Computed values

crystal	symmetry	system	method	remark	lattice thermal conductivity κ<sub>L</sub> at 200 K [W/m-K]	lattice thermal conductivity κ<sub>L</sub> at 400 K [W/m-K]	lattice thermal conductivity κ<sub>L</sub> at 600 K [W/m-K]
AlSb	F-43m	interstitial Mg, charge +2, no free-carrier scattering, 1e20 defects/cm³	PBEsol (partly with r2SCAN force constants) + T-matrix and Boltzmann transport	the same calculation in r2SCAN missed its lab check on dopants that give free carriers; the defect's scattering is probably a little low	42.8	21.6	14.1